Simulation summary

PET-OMAD-S (machine-learned potential) run on orthorhombic Al3Mg5 [Amm2] finished: isotropic shear modulus μ (Hill approximation) = 8.34 GPa, E_VRH = 23.62 GPa, maximum phonon frequency at Γ (simulation cell) = 286.6 cm⁻¹, Voigt-Reuss-Hill Poisson ratio ν_VRH = 0.416, polycrystalline longitudinal sound velocity = 5.224 km/s, transverse sound velocity vt of the polycrystalline aggregate = 1.976 km/s
PET-OMAD-S (machine-learned potential) run on AlB2-type B2Lu [P6/mmm] finished: isotropic shear modulus μ (Hill approximation) = 135.2 GPa, E_VRH = 323.9 GPa, elastic stiffness constant C11 = 407.0 GPa, elastic stiffness constant C12 = 51.72 GPa, elastic stiffness constant C13 = 123.2 GPa, elastic stiffness constant C33 = 224.9 GPa
PET-OMAD-S (machine-learned potential) run on hexagonal B2Co3Lu [P6/mmm] finished: isotropic shear modulus μ (Hill approximation) = 116.5 GPa, E_VRH = 296.8 GPa, elastic stiffness constant C11 = 374.4 GPa, elastic stiffness constant C12 = 109.9 GPa, elastic stiffness constant C13 = 164.0 GPa, elastic stiffness constant C33 = 340.2 GPa
PET-OMAD-S (machine-learned potential) run on hexagonal ScSe [P63/mmc] finished: isotropic shear modulus μ (Hill approximation) = 40.77 GPa, E_VRH = 105.0 GPa, elastic stiffness constant C11 = 116.5 GPa, elastic stiffness constant C12 = 44.10 GPa, elastic stiffness constant C13 = 78.41 GPa, elastic stiffness constant C33 = 125.8 GPa
BLYP run on trigonal AlB2N2P [P3m1] finished: isotropic shear modulus μ (Hill approximation) = 102.3 GPa, E_VRH = 257.8 GPa, elastic stiffness constant C11 = 297.1 GPa, elastic stiffness constant C12 = 150.8 GPa, elastic stiffness constant C13 = 60.48 GPa
GGA-PBEsol run on rhombohedral HNSr2 [R-3m], -1.2% uniaxial deformation along [11-20] finished: isotropic shear modulus μ (Hill approximation) = 31.74 GPa, E_VRH = 77.28 GPa, energy relative to the unstrained structure = 0.892 meV per atom, axial stress under uniaxial loading (tensile positive) = -1.199 GPa, Voigt-Reuss-Hill Poisson ratio ν_VRH = 0.217
GGA-PBEsol run on cubic ordered RbI0.75Cl0.25 [Pm-3m] finished: isotropic shear modulus μ (Hill approximation) = 5.77 GPa, E_VRH = 14.87 GPa, maximum phonon frequency at Γ (simulation cell) = 90.78 cm⁻¹, E_mix (ref. RbCl and RbI, both Fm-3m) = 30.75 meV per atom, Voigt-Reuss-Hill Poisson ratio ν_VRH = 0.289, polycrystalline longitudinal sound velocity = 2.381 km/s
GGA-PBEsol run on rock-salt BaSe, ε_biax = +1.5% in the (001) plane finished: isotropic shear modulus μ (Hill approximation) = 22.09 GPa, E_VRH = 54.95 GPa, energy relative to the unstrained structure = 4.368 meV per atom, mean in-plane normal stress in the tension-positive convention = 1.397 GPa, Voigt-Reuss-Hill Poisson ratio ν_VRH = 0.244
PET-MAD-S 1.6 (machine-learned potential) run on TiTaMo2 [Fm-3m] finished: isotropic shear modulus μ (Hill approximation) = 47.33 GPa, E_VRH = 130.1 GPa, elastic stiffness constant C11 = 251.9 GPa, elastic stiffness constant C12 = 133.8 GPa, elastic stiffness constant C44 = 40.81 GPa, Voigt-Reuss-Hill Poisson ratio ν_VRH = 0.375
PET-OMAD-S (machine-learned potential) run on rhombohedral ordered Hg0.5Cd0.5S [R3m] finished: isotropic shear modulus μ (Hill approximation) = 15.47 GPa, E_VRH = 42.71 GPa, elastic stiffness constant C11 = 86.36 GPa, elastic stiffness constant C12 = 49.65 GPa, elastic stiffness constant C13 = 43.29 GPa, elastic stiffness constant C33 = 90.42 GPa
PET-OMAD-S (machine-learned potential) run on cubic Al4Co3Os [Im-3m] finished: isotropic shear modulus μ (Hill approximation) = 123.6 GPa, E_VRH = 306.2 GPa, maximum phonon frequency at Γ (simulation cell) = 424.4 cm⁻¹, E_mix (ref. OsAl and CoAl, both Pm-3m) = -3.020 meV per atom, Voigt-Reuss-Hill Poisson ratio ν_VRH = 0.239, polycrystalline longitudinal sound velocity = 6.593 km/s
PET-OMat-S (machine-learned potential) run on trigonal CNbTi [P3m1] (remark: doubtful: the cell is unstable against strain in DFT) finished: isotropic shear modulus μ (Hill approximation) = 58.48 GPa, E_VRH = 157.0 GPa, elastic stiffness constant C11 = 336.4 GPa, elastic stiffness constant C12 = 86.19 GPa, elastic stiffness constant C13 = 83.34 GPa, elastic stiffness constant C33 = 312.5 GPa
PET-MAD-S 1.6+D3(BJ) (machine-learned potential) run on MgGeN2 [R-3m] finished: isotropic shear modulus μ (Hill approximation) = 163.7 GPa, E_VRH = 392.1 GPa, elastic stiffness constant C11 = 489.0 GPa, elastic stiffness constant C12 = 145.3 GPa, elastic stiffness constant C13 = 46.88 GPa, elastic stiffness constant C33 = 493.9 GPa
GGA-PBEsol run on Nowotny–Juza AsLiZn finished: isotropic shear modulus μ (Hill approximation) = 43.90 GPa, E_VRH = 106.0 GPa, elastic stiffness constant C11 = 109.8 GPa, elastic stiffness constant C12 = 35.65 GPa, elastic stiffness constant C44 = 49.16 GPa, maximum phonon frequency at Γ (simulation cell) = 372.6 cm⁻¹
GGA-PBEsol run on rhombohedral ordered Cd0.5Hg0.5Se [R3m] finished: isotropic shear modulus μ (Hill approximation) = 14.70 GPa, E_VRH = 40.28 GPa, elastic stiffness constant C11 = 76.93 GPa, elastic stiffness constant C12 = 42.20 GPa, elastic stiffness constant C13 = 36.93 GPa, elastic stiffness constant C33 = 80.54 GPa
PET-OMAD-S (machine-learned potential) run on trigonal AlGa2P3 [P3m1] finished: isotropic shear modulus μ (Hill approximation) = 44.03 GPa, E_VRH = 111.6 GPa, elastic stiffness constant C11 = 147.1 GPa, elastic stiffness constant C12 = 50.24 GPa, elastic stiffness constant C13 = 41.49 GPa, elastic stiffness constant C33 = 156.9 GPa